Calculated properties

Compound, Space group, Case, Functional, Remark, Result
zinc-blende ZnS, -, hole carriers, HSE06+SOC, -, "S (300 K, doping 1e+18 cm⁻³) 568 uV/K; S (300 K, doping 1e+19 cm⁻³) 372 uV/K; S (300 K, doping 1e+20 cm⁻³) 194 uV/K; S (300 K, doping 1e+21 cm⁻³) 64 uV/K"
Bi1 Ga1 Hf2 Ni2, I-42d, electron transport, HSE06+SOC, -, "S (300 K, doping 1e+18 cm⁻³) -447 uV/K; S (300 K, doping 1e+19 cm⁻³) -260 uV/K; S (300 K, doping 1e+20 cm⁻³) -130 uV/K; S (300 K, doping 1e+21 cm⁻³) -35 uV/K"
F2 O6 P2 Zr1, P-3m1, hole carriers, HSE06+SOC, -, "S (300 K, doping 1e+18 cm⁻³) 646 uV/K; S (300 K, doping 1e+19 cm⁻³) 448 uV/K; S (300 K, doping 1e+20 cm⁻³) 253 uV/K; S (300 K, doping 1e+21 cm⁻³) 74 uV/K"
H4 K2 Pt1, P42/mnm, hole carriers, HSE06+SOC, "The holes are so heavy that they may hop rather than move in bands, which the calculation assumes", "S (300 K, doping 1e+18 cm⁻³) 836 uV/K; S (300 K, doping 1e+19 cm⁻³) 638 uV/K; S (300 K, doping 1e+20 cm⁻³) 439 uV/K; S (300 K, doping 1e+21 cm⁻³) 238 uV/K"
Li2CN2, I4/mmm, holes, r2SCAN+SOC, -, "S (300 K, doping 1e+18 cm⁻³) 624 uV/K; S (300 K, doping 1e+19 cm⁻³) 427 uV/K; S (300 K, doping 1e+20 cm⁻³) 235 uV/K; S (300 K, doping 1e+21 cm⁻³) 81 uV/K"
Ge4 O9 Sn1, C2, hole carriers, r2SCAN+SOC, -, "S (300 K, doping 1e+18 cm⁻³) 738 uV/K; S (300 K, doping 1e+19 cm⁻³) 540 uV/K; S (300 K, doping 1e+20 cm⁻³) 343 uV/K; S (300 K, doping 1e+21 cm⁻³) 154 uV/K"
BiF5, I4/m, holes, r2SCAN+SOC, "The holes are so heavy that they may hop rather than move in bands, which the calculation assumes", "S (300 K, doping 1e+18 cm⁻³) 842 uV/K; S (300 K, doping 1e+19 cm⁻³) 644 uV/K; S (300 K, doping 1e+20 cm⁻³) 446 uV/K; S (300 K, doping 1e+21 cm⁻³) 250 uV/K"
MgS, R3m, electrons, HSE06+SOC, -, "S (300 K, doping 1e+20 cm⁻³) -41 uV/K"
Ca2 Sb1, I4/mmm, hole carriers, r2SCAN+SOC, "The undoped crystal's own electrons and holes change the coefficient by 10 μV/K or more up to 10²⁰ per cm³ at 300 K, up to 10²¹ at 600 K and up to 10²¹ at 900 K, and the second set's often at heavier doping and lower temperature too. Those values, of which some even have their sign reversed, hang on the gap, and on giving electrons and holes the same relaxation time. r2SCAN usually makes a gap too narrow. HSE06 gives these bands a gap of 0.43 eV", "S (300 K, doping 1e+18 cm⁻³) -55 uV/K; S (300 K, doping 1e+19 cm⁻³) 16 uV/K; S (300 K, doping 1e+20 cm⁻³) 216 uV/K; S (300 K, doping 1e+21 cm⁻³) 79 uV/K"
Cd1 Ge1 N2, I-42d, hole carriers, r2SCAN+SOC, "The undoped crystal's own electrons and holes change the coefficient by 10 μV/K or more up to 10¹⁸ per cm³ at 900 K, and the second set's often at heavier doping and lower temperature too. Those values hang on the gap, and on giving electrons and holes the same relaxation time. r2SCAN usually makes a gap too narrow. HSE06 gives these bands a gap of 2.03 eV", "S (300 K, doping 1e+18 cm⁻³) 675 uV/K; S (300 K, doping 1e+19 cm⁻³) 478 uV/K; S (300 K, doping 1e+20 cm⁻³) 293 uV/K; S (300 K, doping 1e+21 cm⁻³) 152 uV/K"
Au1 La2 O1 P2, C2/m, electron transport, HSE06+SOC, -, "S (300 K, doping 1e+18 cm⁻³) -340 uV/K; S (300 K, doping 1e+19 cm⁻³) -268 uV/K; S (300 K, doping 1e+20 cm⁻³) -119 uV/K; S (300 K, doping 1e+21 cm⁻³) -30 uV/K"
Ag2HfAs2O6, C2/m, electrons, r2SCAN+SOC, -, "S (300 K, doping 1e+18 cm⁻³) -418 uV/K; S (300 K, doping 1e+19 cm⁻³) -226 uV/K; S (300 K, doping 1e+20 cm⁻³) -77 uV/K; S (300 K, doping 1e+21 cm⁻³) -23 uV/K"